{"formula": "Fe₃Sn (1 1 1) surface", "sg": "No. 221", "case": "slab thickness = 4.3 Å", "xc": "DFT-PBEsol", "WF [eV]": 4.56}
{"formula": "Ti6PtGe2", "sg": "P-62m", "case": "(10-10) surface, 6.2 Å film", "xc": "DFT (r2SCAN)", "WF [eV]": 4.13}
{"formula": "Pd₃Te₄ (10-11) surface", "sg": "No. 166", "case": "slab thickness = 3.5 Å", "xc": "DFT (LDA)", "remark": "doubtful", "WF [eV]": 5.19}
{"formula": "Ag₉Cu (1 0 1) surface", "sg": "No. 123", "case": "slab thickness = 8.5 Å", "xc": "BEEF-vdW", "WF [eV]": 4.40}
{"formula": "Ag₃Al", "case": "(11-20)-oriented film, roughly 9 Å in thickness, outermost Ag sites occupied by Au", "xc": "DFT-PBEsol", "WF [eV]": 4.81}
{"formula": "Mg₂PdAl (0001) surface", "sg": "No. 194", "case": "slab thickness = 8.6 Å", "xc": "BLYP", "WF [eV]": 2.63}
{"formula": "K₂PdTe₂ (1 0 0) surface", "sg": "No. 71", "case": "slab thickness = 12.0 Å", "xc": "DFT (r2SCAN)", "WF [eV]": 3.42}
{"formula": "Cu₂P (1 1 1) surface", "sg": "No. 225", "case": "slab thickness = 9.4 Å", "xc": "TM", "WF [eV]": 4.58}